Computed values

BaSb2V (space group No. 139) by GGA-PBEsol → density of states within about 0.2 eV of the Fermi level 0.702 states/eV per atom, largest spin moment on one atom 1.411 μB
PtSi2Zr (space group No. 31), on the lattice of ZrNiSi2 by GGA-PBE → density of states within about 0.2 eV of the Fermi level 0.241 states/eV per atom
Ga2AlInAsBi3 (space group Cm), on the lattice of Ga2AlInAsSb3 by LDA (remark: doubtful) → density of states within about 0.2 eV of the Fermi level 0.052 states/eV per atom
Mo (space group No. 229) by GGA-PBEsol → density of states within about 0.2 eV of the Fermi level 0.613 states/eV per atom, mean Fermi velocity 8.070 10⁵ m/s
BaNb2O6Sr (space group No. 123), +6.75% shear strain between [110] and [001] by SCAN → density of states within about 0.2 eV of the Fermi level 0.258 states/eV per atom
WTa2N3 (space group P-6m2) by rSCAN → density of states within about 0.2 eV of the Fermi level 0.361 states/eV per atom
MoN2Ti (space group No. 25), +2% biaxial strain in the (100) plane by GGA-PBEsol (remark: doubtful) → density of states within about 0.2 eV of the Fermi level 0.102 states/eV per atom
CGe3Si2 (space group No. 156) by RPBE → density of states within about 0.2 eV of the Fermi level 0.069 states/eV per atom
CoPd2Au2Cu (space group Pm), +1% biaxial strain in the (001) plane by GGA-PBE (remark: doubtful) → density of states within about 0.2 eV of the Fermi level 0.867 states/eV per atom
Pt3Sn2Zn3 (space group No. 187) by GGA-PBE → density of states within about 0.2 eV of the Fermi level 0.340 states/eV per atom
Se4TaW (space group No. 187) by LDA → density of states within about 0.2 eV of the Fermi level 0.444 states/eV per atom
NbFeCoSi (space group F-43m) by rSCAN → density of states within about 0.2 eV of the Fermi level 0.217 states/eV per atom, mean Fermi velocity 2.831 10⁵ m/s, spin polarisation near the Fermi level 95.82 %, largest spin moment on one atom 1.210 μB
ClPW (space group No. 187) by rSCAN → density of states within about 0.2 eV of the Fermi level 0.625 states/eV per atom
CN2Ti2V (space group No. 164) by MS2 (remark: doubtful) → density of states within about 0.2 eV of the Fermi level 0.435 states/eV per atom
BiSbTl2 (space group No. 123), on the lattice of In2SbBi by r2SCAN+D3(BJ) (remark: doubtful) → density of states within about 0.2 eV of the Fermi level 0.441 states/eV per atom, mean Fermi velocity 5.986 10⁵ m/s
BiFeO3 (space group R3c), +1% biaxial strain in the (0001) plane, other dimensions held by revTPSS (remark: not the ground state) → density of states within about 0.2 eV of the Fermi level 0.560 states/eV per atom, spin polarisation near the Fermi level -48.45 %, largest spin moment on one atom 3.220 μB; vs experimental value: unstrained BiFeO3 (R3c): ordered moment 3.8 μB (for Fe, approximate)
ε-NTi2 (space group No. 136) by GGA-PBE → density of states within about 0.2 eV of the Fermi level 0.496 states/eV per atom
CoPd3Ge2Si2 (space group Pm) by rSCAN → density of states within about 0.2 eV of the Fermi level 0.280 states/eV per atom
CrNbTe4, sheet by optB86b-vdW → density of states within about 0.2 eV of the Fermi level 0.466 states/eV per atom, spin polarisation near the Fermi level -16.20 %, largest spin moment on one atom 2.682 μB
As2BeGe (space group No. 160) by rSCAN → density of states within about 0.2 eV of the Fermi level 0.025 states/eV per atom
AuCuSn2 (space group No. 164) by GGA-PBE → density of states within about 0.2 eV of the Fermi level 0.325 states/eV per atom, mean Fermi velocity 11.53 10⁵ m/s
AuS (space group No. 186) by GGA-PBEsol → density of states within about 0.2 eV of the Fermi level 0.675 states/eV per atom, mean Fermi velocity 4.739 10⁵ m/s
Cu3Au-type HfRh3, -3.6% biaxial strain in the (001) plane, other dimensions held by r²SCAN → density of states within about 0.2 eV of the Fermi level 0.753 states/eV per atom, mean Fermi velocity 4.947 10⁵ m/s, energy relative to the unstrained cell 72.74 meV/atom, mean in-plane stress, positive in tension -23.75 GPa
hexagonal close-packed Re, at 5 GPa by TPSS → density of states within about 0.2 eV of the Fermi level 0.829 states/eV per atom, mean Fermi velocity 5.560 10⁵ m/s